Within isotropic Eliashberg theory in PBEsol, PtMgScLi in F-43m is found to have an isotropic Eliashberg T_c of 0.6 K.